platinum by HSE06 => density of states within about 0.4 eV of the Fermi level 1.234 states/eV per atom